Computed values

Task: estimate the LAK on r²SCAN geometries result for heavily lutetium-doped ZnO (P63mc, 2.78% of the zinc replaced, 1.2×10²¹ dopant atoms/cm³) (periodically repeated neutral dopants, lattice constants fixed at the undoped r2SCAN values, no SOC) (remark: the same calculation in HSE06 missed its lab check).
Answer: rise of the absorption edge (undoped host with as many electrons in rigid bands) 1.319 eV, optical effective mass (undoped host with as many electrons in rigid bands) 0.469 m_e and unscreened plasma energy (undoped host with as many electrons in rigid bands) 1.86 eV

Task: estimate the TASK on r²SCAN geometries result for heavily gallium-doped ZnO (P63mc, 6.25% of the zinc replaced, 2.6×10²¹ dopant atoms/cm³) (periodically repeated neutral dopants, lattice constants fixed at the undoped r2SCAN values, no SOC) (remark: the same calculation in HSE06 missed its lab check).
Answer: rise of the absorption edge (undoped host with as many electrons in rigid bands) 1.948 eV, optical effective mass (undoped host with as many electrons in rigid bands) 0.559 m_e and unscreened plasma energy (undoped host with as many electrons in rigid bands) 2.55 eV

Task: estimate the LAK on r²SCAN geometries result for InP (F-43m) with Si on 6.25% of the P sites (1.2×10²¹ cm⁻³) (periodic array of neutral dopants, at the undoped r2SCAN+rVV10 lattice, no spin-orbit coupling) (remark: the same calculation in HSE06 missed its lab check).
Answer: rise of the absorption edge 0.327 eV

Task: estimate the TASK on r²SCAN geometries result for Ge (Fd-3m) with In on 1.56% of the Ge sites (6.8×10²⁰ cm⁻³) (periodic array of neutral dopants, at the undoped r2SCAN lattice, no spin-orbit coupling, conduction band edge taken at L) (remark: the same calculation in HSE06 missed its lab check).
Answer: rise of the absorption edge 0.576 eV, optical effective mass of the holes 0.270 m_e and unscreened plasma energy 1.87 eV

Task: estimate the LAK on r²SCAN geometries result for Ia-3 In2O3 with 9.5×10²⁰ Cl atoms/cm³ occupying 2.08% of the O positions (periodically repeated neutral dopants, lattice constants fixed at the undoped r2SCAN values, no SOC) (remark: the same calculation in HSE06 missed its lab check).
Answer: rise of the absorption edge (undoped host with as many electrons in rigid bands) 1.184 eV, optical effective mass (undoped host with as many electrons in rigid bands) 0.392 m_e and unscreened plasma energy (undoped host with as many electrons in rigid bands) 1.83 eV

Task: estimate the TASK on r²SCAN geometries result for InGaZnO4 (R3m) with Sn on 4% of the In sites (4.9×10²⁰ cm⁻³) (crystal with Ga and Zn in separate layers, periodic array of neutral dopants, at the undoped r2SCAN lattice, no spin-orbit coupling) (remark: the same calculation in HSE06 missed its lab check).
Answer: rise of the absorption edge (undoped host with as many electrons in rigid bands) 0.721 eV, optical effective mass (undoped host with as many electrons in rigid bands) 0.369 m_e and unscreened plasma energy (undoped host with as many electrons in rigid bands) 1.35 eV

Q: What does TASK on r²SCAN geometries give for InP:C (F-43m, N_C = 7.3×10²⁰ cm⁻³, 3.7% of P sites) (periodic impurity array (q = 0), undoped r2SCAN+rVV10 latt. params., w/o SOC) (remark: the same calculation in HSE06 missed its lab check)?
A: The rise of the absorption edge (undoped host with as many holes in rigid bands) is 0.368 eV, the optical effective mass (undoped host with as many holes in rigid bands) is 0.500 m_e and the unscreened plasma energy (undoped host with as many holes in rigid bands) is 1.42 eV.

Q: What does HSE06 on r²SCAN geometries give for heavily silicon-doped InP (F-43m, 1.2×10²¹ dopant atoms/cm³ on 6.25% of the indium sites) (periodic impurity array (q = 0), undoped r2SCAN+rVV10 latt. params., w/o SOC) (remark: this method missed its lab check)?
A: The rise of the absorption edge (undoped host with as many electrons in rigid bands) is 1.220 eV, the optical effective mass (undoped host with as many electrons in rigid bands) is 0.293 m_e and the unscreened plasma energy (undoped host with as many electrons in rigid bands) is 2.40 eV.

Task: estimate the r2SCAN meta-GGA result for GaAs:Sn (F-43m, N_Sn = 6.9×10²⁰ cm⁻³, 3.12% of Ga sites) (periodically repeated neutral dopants, lattice constants fixed at the undoped r2SCAN values, no SOC) (remark: the same calculation in HSE06 missed its lab check).
Answer: rise of the absorption edge (undoped host with as many electrons in rigid bands) 0.798 eV, optical effective mass (undoped host with as many electrons in rigid bands) 0.198 m_e and unscreened plasma energy (undoped host with as many electrons in rigid bands) 2.19 eV

Task: estimate the TASK on r²SCAN geometries result for Sb-doped SnO2 (P42/mnm, 6.25% of Sn sites substituted, 1.7×10²¹ cm⁻³) (periodically repeated neutral dopants, lattice constants fixed at the undoped r2SCAN values, no SOC) (remark: the same calculation in HSE06 missed its lab check).
Answer: rise of the absorption edge (undoped host with as many electrons in rigid bands) 1.736 eV, optical effective mass (undoped host with as many electrons in rigid bands) 0.458 m_e and unscreened plasma energy (undoped host with as many electrons in rigid bands) 2.28 eV

Task: estimate the r2SCAN meta-GGA result for Ia-3 In2O3 with 9.5×10²⁰ Nb atoms/cm³ occupying 3.12% of the In positions (neutral impurity under periodic boundary conditions, site surrounded by 6 O, site-symmetry group 2, cell held at the undoped r2SCAN lattice, without spin-orbit coupling) (remark: the same calculation in HSE06 missed its lab check; another form is close in energy, and other methods may prefer it).
Answer: rise of the absorption edge (undoped host with as many electrons in rigid bands) 1.716 eV, optical effective mass (undoped host with as many electrons in rigid bands) 0.463 m_e and unscreened plasma energy (undoped host with as many electrons in rigid bands) 2.38 eV

Task: estimate the HSE06 on r²SCAN geometries result for zinc-doped P6₃mc GaN with 2.08% substitution on the gallium sublattice (9.2×10²⁰ dopant atoms/cm³) (periodically repeated neutral dopants, lattice constants fixed at the undoped r2SCAN values, no SOC) (remark: this method missed its lab check).
Answer: rise of the absorption edge 0.127 eV, optical effective mass of the holes 1.41 m_e and unscreened plasma energy 0.945 eV